First-principles data

Si0.5Ge0.5(100) 2×1 with a single H bonded to each dimer atom, etch step H2O2(g) → H2O (near the surface, with no covalent bond to it) + O (on its neighbour Si and a further Si), with the surface's Si-Si parted (the first reaction of H2O2 near the Ge-Si back bond of (*Si)2(*SiH)GeH), at a site where one Si atom starts bonded to Si at 2.35, Ge at 2.38, Ge at 2.40, Ge at 2.41 Å, 1.22 nm² cell; r2SCAN+rVV10 (remark: this method missed its lab check on barriers; another bond may react more easily; one random arrangement of the alloy); Ea from the adsorbed state: 0.59 eV; ΔETS (relative to the separated reactants): 0.29 eV; reverse barrier: 5.38 eV; effective barrier, defined as the largest rise from any state to a later state: 0.59 eV
gas-phase reaction Si(OCH3)3(CH2CH2CH3) + Si(O)(OSiH3)3 → Si(OCH3)3(CH2CH2CH2) + Si(OH)(OSiH3)3, second reactant: a molecular model of a non-bridging oxygen, which is an Si-O radical; surface modeled: silica; ωB97X-D3(BJ); R_C–H (reacting bond in reactant 1): 1.10 Å; Mayer bond order in reactant 1 of the C–H bond involved in the reaction: 0.97; reaction-centre C charge in the first reactant by Hirshfeld partitioning: -0.12 e
cubic perovskite strontium titanate, point defect Si_{i}, in the growth that favours it most, with chemical potentials relative to the elements of -0.34 eV for Si; r2SCAN with HSE06 band edges (remark: a lower state may be missing; not checked against measurements); defect formation energy at the valence band maximum (q = +4): -8.12 eV; energy of defect formation with the Fermi level at the gap centre: -1.45 eV
bare Co(0001) surface, reaction [C4H9S]* + HfCl4 → Cl* + [C4H9S]HfCl3 at a full inhibitor layer of butanethiol (bound by BuSH → C4H9S* + ½ H2; 6.1 per nm²), 1.47 nm² cell; optB88-vdW//r2SCAN+rVV10 (remark: not checked against measurements); ΔE, separated reactants → adsorbed products: 0.38 eV
third intermediate in the aqueous cleavage of the Si-N bond of Si(NH2)3-NH2 (a cluster model of silicon nitride) by HF with acetic acid, 3 further explicit waters, etchant at 1 mol/L, its parts already together, associative path; at this point: adduct; B3LYP-D4/C-PCM; Si–N distance to the leaving group: 1.971 Å
amorphous InGaZnO4 (cooled at 3 K/ps), Ga atom (bonded to 4 O at 1.83 to 1.91 Å), defect-free, quenched sample 3; r2SCAN with semicore states (remark: such values missed their lab check; a learned potential made the glass); ⁷¹Ga QCC (C_Q): -11.8 MHz
metal–ferroelectric–metal stack (P4mm BaTiO3 (001) film, RhAl (001) electrodes with Rh termination, short-circuited), 16 cation planes thick, ending in TiO2 below and BaO above, CsCl-type RhAl strained to fit the film, abrupt single-domain model, polarized toward the top interface, planes counted from the interface that the polarization points away from; r2SCAN+rVV10 (remark: not checked against measurements; the electrode is strained by up to 5.7%); average Bader charge of the cations in cation plane 7: 2.29 e; average Bader charge of the cations in cation plane 8: 1.56 e; average Bader charge of the cations in cation plane 9: 2.28 e; average Bader charge of the cations in cation plane 10: 1.56 e; average Bader charge of the cations in cation plane 11: 2.28 e; average Bader charge of the cations in cation plane 12: 1.56 e
bare CoSi2(111), ending in a Si-Co-Si trilayer, surface Co atom (bonded to 7 Si, and to C of the adsorbate; 0.4 Å below the adsorbate-free surface's top heavy atom) beside reacted CF3COOH (split into OH (on Co and Si) and C2F3O (on Co and Si)), coverage 0.91 per nm²; RPBE ΔSCF on r2SCAN+rVV10 geometries (remark: its lab check passed, but had no case like this; its calibration, in a metal, may not carry over; other products may be lower); Co 2p3/2 core-electron binding energy (CEBE) from EF on a scale anchored to one measured line: 779.05 eV
SiH4 on the (110) surface of molybdenum precovered with 6.2 bromine atoms per nm², 1.12 nm² cell; rev-vdW-DF2 (remark: this method missed its lab check on clean surfaces; an adsorbed state may be short-lived; it may split as it lands); adsorbate binding energy (negative = attractive): -1.28 eV; shift in adsorption energy vs. the clean surface (positive if weaker): 1.17 eV
regular network O atom close to the interface of amorphous HfO2 on amorphous In2O3, 0.6 Å into the amorphous In2O3 from interface 1, total charge +1, reaction: O-H → H on another O, sought towards the channel's middle; r²SCAN (remark: one path at one site in one model; only H's modes are counted, with one too many at the saddle; not checked against measurements); forward-barrier shift from zero-point motion with hydrogen: -0.086 eV; ΔE_ZPE‡ (forward, D): -0.061 eV; ZPE correction to the reverse activation energy (H): -0.096 eV; zero-point shift of the backward barrier, ²H: -0.068 eV; ZPE correction to the reaction energy (H): 0.010 eV; ΔZPE of reaction for D: 0.007 eV
second intermediate in the aqueous cleavage of the B-O bond of B(OH)2-OSi(OH)3 (a cluster model of borosilicate glass) by water (helped by H2PO4⁻), 3 further explicit waters, etchant at 1 mol/L, associative path; at this point: adduct; B3LYP-D4/C-PCM; B–O distance to the leaving group: 1.456 Å
Re single atom on pristine 1T-phase TiS2 monolayer, free-standing; rev-vdW-DF2 on r2SCAN+rVV10 geometries (remark: not checked against measurements; a trap on the path costs more to leave); through-sheet diffusion barrier from where the atom lands: 0.72 eV
SiH3(NEt2) adsorbed on bare Si(100), with buckled dimers (p(2×2)), coverage 0.85 per nm², reacted: split into SiH3 (on Si) and C4H10N (on Si), 1 Si-N bond opened; RPBE-D3//r2SCAN+rVV10 (remark: the same calculation in r2SCAN+rVV10 missed its lab check; other products may be lower); adsorption energy with surface reaction, referenced to the gas-phase molecule (exothermic negative): -2.28 eV
alpha-quartz SiO2 (P3221), Mg on Si's site next to N on O's site, charge 0, spin 1/2, about C1 symmetry, nucleus: N with 1 O at 1.34 Å, 1 Si at 1.79 Å and 1 Mg at 2.10 Å, part of the defect and with the most spin; HSE06; principal component of A(¹⁴N) with the smallest absolute value: -3.80 MHz; ¹⁴N principal hyperfine coupling constant (middle by magnitude): -5.82 MHz; largest-magnitude principal value of the ¹⁴N hyperfine tensor: 109 MHz; core polarisation term of the ¹⁴N isotropic HFCC: -37.1 MHz
interstitial H in a stack of orthorhombic Hf0.5Zr0.5O2 between TiN(111) electrodes with 5.6 more O per nm², 2.6 Å inside the electrode from interface 1, 6.3×10¹³ per cm²; r²SCAN (remark: one site in one model; not checked against measurements); E_f at the electrode's EF (H2 molecule reference): 2.14 eV
HF-induced Ga–O cleavage of Ga(OH)2(H2O)–OZn(OH)(H2O)2 in the aqueous phase (cluster representing an oxide of In, Ga, Zn or Sn, such as IGZO or ITO), 3 further explicit waters, etchant at 1 mol/L, a path on which the metal first binds the new group; ωB97M-V/SMD//B3LYP-D4 (remark: this method missed its lab check; includes the metal's uptake of water; the metal may hold too few waters; forms with a further bridge, which can be much lower, were left out); electronic complexation energy (reactant complex minus separated reactants): -95.9 kJ/mol; electronic energy of the first transition state (Ga-F bond formation) relative to the separated reactants: -67.6 kJ/mol; electronic energy of the intermediate (bond intact, new non-water ligand on the metal) relative to separated reactants: -92.5 kJ/mol; electronic energy of TS2 (Ga-O bond cleavage) relative to the separated reactants: -63.5 kJ/mol; electronic energy change from the isolated reactants to the product complex: -82.2 kJ/mol
RhCl(CO)2 adsorbed on Rh(111) precovered with 3.0 Cl per nm², 1.01 nm² cell; optB88-vdW//rev-vdW-DF2 (remark: the same calculation in rev-vdW-DF2 missed its lab check on clean surfaces); adsorbate binding energy (negative = attractive): -3.44 eV; shift in adsorption energy vs. the clean surface (positive if weaker): 0.09 eV
one iron atom on an unsupported GaS monolayer with one sulfur vacancy on the upper side; HSE06+rVV10 on r2SCAN+rVV10 geometries (remark: not checked against measurements; leaving the opening costs more); barrier to cross the sheet from its most stable binding site: 2.84 eV
lanthanum–gallium co-doped tetragonal ZrO2 (P42/nmc), on 6.25% and 6.25% of cation sites respectively, with 3.12% of O sites vacant as compensation, stress-free, one quasi-random Zr28La2Ga2O62 cell; PBEsol (remark: not checked against measurements); pseudocubic short-axis length: 5.102 Å; intermediate pseudocubic lattice parameter: 5.150 Å; longest edge of the pseudocubic cell: 5.152 Å
rock salt magnesium oxide, V_{Mg}–V_{O} pair, charge -1, spin 1/2, about C4v symmetry, nucleus: O with 6 Mg at 2.09 to 2.12 Å, 3.59 Å from the atom with the most spin, mean of 4 alike; DD-PBE0 on HSE06 geometries; a_iso(¹⁷O): -0.96 MHz; electron–nuclear dipolar coupling constant T for ¹⁷O (A∥ = A_iso + 2T): -0.12 MHz; electric quadrupole interaction constant eQV_zz/h of O-17: 0.03 MHz; site spin magnetisation (Voronoi-cell integration): 0.000 electrons
thermal ALD of Ni2Si on Ni-terminated δ-Ni2Si(100) (axes b < a < c) from Ni(tmeda)Cl2, then SiH4, doses: 10 Pa for 2 s then 100 Pa for 10 s, with 5 s purges, tmeda: tetramethylethylenediamine; a mean-field microkinetic model on rev-vdW-DF2 (worse than guessing on published processes) (remark: this model missed its lab check; growth from the precursor alone may be false; the model has no sink for the precursor's carbon, so any that stays limits growth; some by-products' volatility is assumed; saturation is unsure, as dense layers rebuild the surface; by-products leave only because the model's crowding weakens their binding; unlimited, CVD-like growth from an endless supply of gas, off the film's composition, with solid C favoured; the amount may depend on the film's assumed reach); net Ni growth per cycle at 300 °C: 31 atoms/nm²; net Si growth per cycle at 300 °C: 62 atoms/nm²; net Ni growth per cycle at 400 °C: 47 atoms/nm²; net Si growth per cycle at 400 °C: 95 atoms/nm²
extra Co atom in fluorosilicate glass (SiOF) with 7% F, charge 0, mean over cells; HSE06 on r2SCAN geometries (remark: not checked against measurements; the glass is a bond-switching model); Em for migration 10 Å away from the lowest-energy site: 1.17 eV
isolated neutral Mg–Cs atom pair, lowest electronic state found, spin-unrestricted; scalar-relativistic r2SCAN; S² expectation value at an internuclear distance of 0.5 Å: 3.88; S² expectation value at an internuclear distance of 0.6 Å: 0.75; S² expectation value at an internuclear distance of 0.7 Å: 0.89; S² expectation value at an internuclear distance of 0.8 Å: 1.17; S² expectation value at an internuclear distance of 0.9 Å: 3.76; S² expectation value at an internuclear distance of 1 Å: 0.78
amorphous Si3N4 with 4.3 NH2 and 4.3 NH per nm², RuO4 adsorbed on a full inhibitor layer of butanoic acid (bound by nPrCOOH + NH2* → C4H7O2* + NH3; 4.3 per nm²), less one molecule per cell,, 1.16 nm² cell; HSE06-D3(BJ)//r2SCAN+rVV10 (remark: not checked against measurements; its electronic state is in doubt; one patch of a glass that a learned potential made; the slab has a lower form); molecular E_ads, negative for exothermic adsorption: -0.38 eV